Computed values

## gas-phase dissociative electron attachment e⁻ + EtOH → OEt⁻ + H, parent molecule: ethanol
ωB97M-V//ωB97X-D3(BJ) results
remark: not checked against measurements
thermochemical threshold energy at 0 K: 2.77 eV

## gas-phase dissociative ionization e⁻ + WOCl4(NHMe2) → WOCl3(NHMe2)⁺ + Cl + 2 e⁻
ωB97M-V//ωB97X-D3(BJ) results
remark: not checked against measurements
thermochemical threshold energy at 0 K: 9.96 eV